- LiSnN [P63mc], (0001) surface: r2SCAN+rVV10 (remark: may be polar) surface energy 0.96 J m⁻²
- tetragonal Li2SnSiS4 [I-42m], (100)-oriented surface: r2SCAN surface energy 0.42 J m⁻²